DFT results

We ran r²SCAN on N diffusion within the Σ5 symmetric tilt grain boundary with (310) boundary plane and [001] tilt axis in fcc Rh (remark: this method missed its lab check) and found that its E$_{seg}$ relative to the most stable bulk Rh site (negative = bound) is -1.34 eV.